Computed values

At the DFT-PBEsol level, the (100) facet of LaNi2GeN (Cmcm) (5.5 Å thick film) shows an E_surf of 1.79 J m⁻².
At the SevenNet-0 (machine-learned potential) level, a neutral Ta vacancy in TaNi9Si2 (P4/mmm) (48-atom cell, from the pure elements) shows a defect formation energy of 2.31 eV.
At the DFT (r2SCAN) level, a film with its surfaces parallel to the (10-10) planes of Mn2Ge (~14 Å thick, outermost Mn replaced by Fe) shows a DOS within ~0.2 eV of E_F of 0.517 states/eV per atom, a spin polarisation of the electronic states near the Fermi level of -16.34 % and a largest on-site spin moment of 3.482 μB.
At the DFT (r2SCAN) level, Au3AgSn2 (Cmcm) shows a volume of 22.0 A^3/atom.
At the DFT-PBEsol level, indium-site rhodium in zinc-blende InSb (F-43m) (site fraction 1/16) (remark: doubtful) shows an energy of substitution of 1.12 eV.
At the DFT-PBEsol level, Bi substituting for S in Ag2CdSnS4 (I-42m) (1 in 16) shows an energy of substitution of 1.71 eV.
According to hybrid DFT (HSE06), oxygen-site hydrogen (3-fold site) in M-type YTaO4 (site fraction 1/16) (remark: doubtful: differences from other cells or methods may come from unequal k-meshes, smearings or other settings) has a largest on-site spin moment of 0.369 μB.
At the hybrid DFT (HSE06) level, Mo6C2AsP (Amm2) (remark: doubtful: the cell and its end members may not have kept one structure) shows an alloy formation enthalpy from the Cmcm parent compounds Mo3CAs and Mo3CP of 10.41 meV per atom.